Simulation summary

Compound	Symmetry	Case	Theory	Result	observed
TaLaO₄	I4₁/amd, tetragonal	-	HSE06	calculated smallest valence-to-conduction band separation at the same k-point 6.14 eV	-
Li₄B₃N₃Se₂	R32, rhombohedral	-	r²SCAN	K_0 56 GPa	-
TaTlCs₂S₄	I-42m, tetragonal	-	r²SCAN+rVV10	magnetization M 0.00 Bohr magnetons per atom	-
TaAgRb₂S₄	Fddd, orthorhombic	-	r²SCAN+rVV10	volumetric mass density 4.21 g/cm3; E_hull (compound itself excluded from the hull) -26 meV/atom; cohesive energy of the solid 4.39 eV per atom	-
Pt₂Pd₃La	Cmmm, orthorhombic	-	r²SCAN	magnetization M 0.00 Bohr magnetons per atom	-
Mg₂Gd₂Sr	I4/mmm, tetragonal	-	PBE	K_0 28 GPa	-
Sr₂NBr	R-3m, rhombohedral	-	PBE	volumetric mass density 4.47 g/cm3; E_hull (compound itself excluded from the hull) -150 meV/atom; cohesive energy of the solid 3.76 eV per atom	-
ZnMgCaAs₂	P3m1, trigonal	-	an optimally tuned hybrid (PBE-based, with a spin-orbit correction)	excess of the minimum direct energy gap over E_g as predicted by the optimally tuned hybrid 0.00 eV	-
PbF₂	P-62m, hexagonal	-	r²SCAN	volumetric mass density 8.75 g/cm3; E_hull (compound itself excluded from the hull) 19 meV/atom; cohesive energy of the solid 4.06 eV per atom	PbF2 (phase not stated): density 8.24 g/cm³ (293 K, one of two values), cohesive energy 3.51 eV per atom (heats of formation)
Hf₂CdSrO₆	R3, rhombohedral	gap: HSE06	the Bethe-Salpeter equation (on r²SCAN's bands)	E_b^BSE (lowest singlet exciton) 0.346 eV; E(first non-dark singlet) − E(S_1) 0.000 meV	-
IrFeCl₆	P-31m, trigonal	-	r²SCAN+U+rVV10	mean atomic volume 23.6 Å3/atom	-
MgAgSb	C2/m	-	r²SCAN	magnetization M 0.00 Bohr magnetons per atom	-
CaMg3(CO3)4	R32	-	PBE	volumetric mass density 2.78 g/cm3; E_hull (compound itself excluded from the hull) 4 meV/atom; cohesive energy of the solid 5.86 eV per atom	density 2.88 g/cm³ (huntite, 299 K, X-ray)
RhPtZn2	Fm-3m	-	r²SCAN	G-modulus 79 GPa; Young's modulus of elasticity 210 GPa	-
LuBaF₅	P4/nbm, tetragonal	gap: HSE06, wavelength: 589, thickness: 500	r²SCAN	calculated Kane energy parameter of the lowest vertical band-to-band transition 0.00 eV	-
BeTiGe	P6₃/mmc, hexagonal	-	r²SCAN	mean atomic volume 13.3 Å3/atom	-
PtPd₄BaAs₃	Cmcm, orthorhombic	-	r²SCAN	calculated band gap E_g 0.00 eV	-
Mg₂P₃Br	C2/c, monoclinic	-	r²SCANh	ΔE_f -0.78 eV per atom	-
Mo₅Cs₃S₁₀F₃	C2, monoclinic	-	r²SCAN+rVV10	magnetization M 0.00 Bohr magnetons per atom	-
NaCuS	P4/nmm	no spin	r²SCAN	ΔE_f -0.76 eV per atom	-
L12 Al₃Sc	-	-	PBE	G-modulus 70 GPa; Young's modulus of elasticity 165 GPa	shear modulus 68 GPa (L1_2, 298 K), Young's modulus 166 GPa (L1_2, 298 K)
(C₆H₄O₂)(Cl₂)	P-1, triclinic	-	r²SCAN+D4	calculated band gap E_g 1.38 eV	-
NiBrCl	Pmn2₁, orthorhombic	-	r²SCAN	volumetric mass density 4.63 g/cm3; E_hull (compound itself excluded from the hull) 91 meV/atom; cohesive energy of the solid 3.23 eV per atom	-
LiSCN	Pnma	-	PBE	volumetric mass density 1.64 g/cm3; E_hull (compound itself excluded from the hull) 159 meV/atom; cohesive energy of the solid 4.80 eV per atom	-